Calculated properties

Formula & Symmetry & Functional & Formation energy [eV per atom] \\
\hline
hexagonal B$_2$Nb$_4$PSn & P$\bar{6}$m2, #187 & r2SCAN meta-GGA & -0.72 \\
monoclinic MgMnCm$_2$O$_6$ & P2$_1$/c, #14 & r2SCAN+U & -3.07 \\